DFT results

[ωB97X-D3(BJ)] intermediate of the gas-phase ligand exchange AlF3 + Al(N(CH3)2)3 → Al(N(CH3)2)F2 + Al(N(CH3)2)2F, singlet, with both the old and the new bonds: Al–F separation for the bond created by the reaction = 1.86 Å, Mayer bond order for the aluminum–fluorine bond established in the course of the reaction = 0.51
[ωB97X-D3(BJ)] the product complex of the gas-phase ligand exchange ReF6 + AlH3 → ReHF5 + AlH2F, doublet: Al–F separation for the bond created by the reaction = 1.83 Å, Mayer bond order for the aluminum–fluorine bond established in the course of the reaction = 0.57
[ωB97X-D3(BJ)] the transition state of the gas-phase ligand exchange AlH2F + SiH4 → AlH3 + SiH3F, singlet path: r_Al–F (breaking bond) = 1.82 Å, Mayer bond order (MBO) of the Al–F bond being broken = 0.57, r_Si–H (breaking bond) = 1.74 Å, Mayer bond order (MBO) of the Si–H bond being broken = 0.46, length of the forming Al–H bond = 1.69 Å, Mayer's bond order for the nascent aluminum-hydrogen bond = 0.49